DFT results

Crystal, Space group, Case, Method, Vacuum work function [eV]
(100) ordered Ta0.875Nb0.125 surface, I4/mmm, 4.6 Å thin film, r2SCAN+SOC, 4.65